Calculated properties

| Crystal | Symmetry | Case | Functional | Result |
|---|---|---|---|---|
| Co3 Ni2 Pd1 | P3m1 | - | EAM (force field) | volume 11.8 Å³/atom |
| Co1 Ga4 Ru2 Sc1(11-20) surface | R-3m | 4.2 Å thick film | HSE06 | density of states within about 0.2 eV of the Fermi level 0.302 states/eV per atom; spin polarisation near the Fermi level -6.54 %; largest spin moment on one atom 1.976 μB |
| Ge1 Sr1 Zn1 | P-6m2 | - | PET-OMat-S (machine-learned potential) | shear modulus (Hill average) 31.75 GPa; Young's modulus (Hill average) 76.50 GPa; elastic constant C11 105.0 GPa; elastic constant C12 29.70 GPa; elastic constant C13 13.19 GPa; elastic constant C33 75.70 GPa |
| Cr1 F6 In1 Sc1(100) surface | C2 | 11.6 Å thick film | r2SCAN | largest spin moment on one atom 3.226 μB |
| Sc1 Zn3 Zr12 | P4/mmm | point defect Hf_Zr (site 3 of 5), site fraction 1/24 | r2SCAN | lattice constant a 4.387 Å; lattice constant c 17.60 Å; mean distance from the doped site to its 12 nearest neighbours 3.079 Å; change in volume per atom -0.132 % |
| Sn5Ge2Si5 | P3m1 | - | HSE06 | density of states within about 0.4 eV of the Fermi level 0.037 states/eV per atom |
| As2 Rh2 Sr1 | P21/c | point defect Y_Sr, site fraction 1/8 | MACE-MPA-0 (machine-learned potential) | substitution energy 0.06 eV |
| La1 O8 Sc1 Ta2 | P2 | - | MACE-MPA-0 (machine-learned potential) | bulk modulus 137 GPa |
| S2 Y1 | P21/c | - | r2SCAN | hole mass (harmonic mean over directions) 0.355 m_e; shear modulus (Hill average) 47.56 GPa; Young's modulus (Hill average) 120.3 GPa; Poisson's ratio (Hill average) 0.265; longitudinal speed of sound in a polycrystal 5.951 km/s |
| Br4 Cl2 Ir1 K2(001) surface | C2/m | 17.5 Å thick film | r2SCAN | magnetic moment 0.11 μB/atom |
| thortveitite-type Co2P2O7 | - | - | LDA+U | largest spin moment on one atom 2.667 μB |
| Al3 Hf3 Ir1 Si2(10-10) surface | P-62m | 22.7 Å thick film | r2SCAN+D3(BJ) | work function 3.59 eV |